Calculations on Ca2 Sn1 Te3 [Immm] with DFT-PBEsol (remark: without LO-TO splitting) yield a highest phonon wavenumber at q = 0 (without LO–TO splitting) of 178 cm^-1.

With DFT-PBEsol, we obtain for ordered In<sub>0.25</sub>Al<sub>0.75</sub>As<sub>0.25</sub>Sb<sub>0.75</sub> [Amm2] a longitudinal sound speed in the polycrystalline material of 4.478 km s⁻¹, a v<sub>t</sub> (polycrystal) of 2.483 km s⁻¹ and an elastic-constant Debye temperature T<sub>D</sub> of 268.7 K.

With r2SCAN+D3(BJ), we obtain for ordered Hf<sub>0.5</sub>Zr<sub>0.5</sub>O<sub>2</sub> [Pc] (remark: doubtful: it includes the strain energy of another functional's geometry) a formation energy referenced to the P21/c phases of HfO<sub>2</sub> and ZrO<sub>2</sub> of 0.665 meV atom⁻¹.

With hybrid DFT (HSE06), we obtain for In3AlAs2Sb2 [P3m1] (at 2 GPa) a theoretical band gap E<sub>g</sub> of 0.00 eV.

Calculations on ordered Sn<sub>0.25</sub>Ge<sub>0.75</sub> [R3m] (-0.5% biaxial strain in the (0001) plane) with hybrid DFT (HSE06) yield a theoretical band gap E<sub>g</sub> of 0.00 eV.

With DFT (r2SCAN), we obtain for Gd1 S1 Sn1 [P4/nmm] a DOS within ~0.2 eV of E<sub>F</sub> of 0.383 states/eV per atom, a spin polarization ratio near the Fermi energy of -12.41 % and a maximum site-projected spin moment of 7.017 μ_B.

Calculations on ordered Cs<sub>0.75</sub>Rb<sub>1.25</sub>Se [Pm] with hybrid DFT (HSE06) yield a ΔH<sub>f</sub> of -1.13 eV per atom.

Calculations on ordered Hf<sub>0.5</sub>Ti<sub>1.5</sub>Cu [P4mm] with hybrid DFT (HSE06) (remark: doubtful: it includes the strain energy of another functional's geometry) yield a ΔH<sub>f</sub> of -0.09 eV per atom.